DFT results

crystal, symmetry, functional, result
ordered Hf0.5Zr0.25Ti0.25H, "Cmmm, #65", r²SCAN, net magnetic moment μ 0.0 μB per atom
BaTiS3, Cmc21, r2SCAN+rVV10, ρ 4.09 g/cc; ΔE vs. competing phases -26 meV per atom; E_coh 5.25 eV per atom
Ca3AsN, "Imma, #74", r2SCAN+rVV10, ρ 3.29 g/cc; ΔE vs. competing phases -152 meV per atom; E_coh 4.23 eV per atom
Dy2CoAs2, P63/mmc, r²SCAN, formation energy -1.3 eV per atom
Cs3SbO3, P213, r²SCAN, "electron DOS mass 9.47 m_e; minimum directional electron effective mass 2.41 m_e; largest principal value of the conduction-band effective mass tensor 2.41 m_e; splitting between the lowest and next conduction bands at the conduction band minimum 0.00 eV; m*_DOS,h 8.09 m_e; hole effective mass in the lightest direction 4.45 m_e"
CdTlBrF2, "P4mm, #99", HSE06, calculated smallest valence-to-conduction band separation at the same k-point 4.22 eV
ScPtAs, F-43m, r²SCAN, net magnetic moment μ 0.0 μB per atom
PtPbSe2, "P-3m1, #164", HSE06, calculated VBM–CBM gap 0.0 eV
LaAlSi, P-6m2, r²SCAN, atomic volume 23 A^3/atom
CsLiCdS2, P3m1, r²SCAN, static relative permittivity 9
NiLi4NCl2, "Immm, #71", r²SCAN, calculated VBM–CBM gap 0.0 eV
ordered ZnGe0.5Si0.5As2, "I-4, #82", r2SCAN+rVV10, electron effective mass 0.20 m_e